DFT results

* SnGeSeTe (#160), at 1 GPa: DFT-PBEsol lowest optical phonon frequency at Γ (imaginary shown as negative) 67.14 cm⁻¹, mean κ$_{lat}$ (T = 300 K) 2.419 W/m·K, basal-plane (⊥ c) lattice thermal conductivity at room temperature 2.498 W/m·K, lattice thermal conductivity in the c direction at room temperature 2.261 W/m·K, κ$_l$,avg (300 K, no isotope scattering) 2.453 W/m·K
* B20 NiSi (P213), -2% biaxial strain in the (001) plane: DFT-HSE06 lowest optical phonon frequency at Γ (imaginary shown as negative) 82.21 cm⁻¹
* intermetallic Zr$_2$ZnAl$_3$ (#166): PET-MAD-S 1.6 (machine-learned potential) lowest optical phonon frequency at Γ (imaginary shown as negative) 125.8 cm⁻¹
* CaReBr$_5$Cl (#1), on the lattice of CaMnBr5Cl: rVV10 lowest optical phonon frequency at Γ (imaginary shown as negative) 26.91 cm⁻¹
* LaAgSeTe (R-3m): DFT-r2SCAN lowest optical phonon frequency at Γ (imaginary shown as negative) 18.87 cm⁻¹
* Pb$_2$SnBr$_6$ (lead tin bromide) (#166), at 2 GPa: DFT (LDA) lowest optical phonon frequency at Γ (imaginary shown as negative) 24.18 cm⁻¹
* marcasite-type ruthenium dinitride, at 9 GPa: optB88-vdW lowest optical phonon frequency at Γ (imaginary shown as negative) 187.9 cm⁻¹
* Li$_2$TlAlSe$_4$ (lithium thallium aluminum selenide) (#82), -3% biaxial strain in the (001) plane: DFT-PBEsol lowest optical phonon frequency at Γ (imaginary shown as negative) 50.52 cm⁻¹, average high-frequency dielectric constant 6.867, n$_∞$ (orientational average) 2.621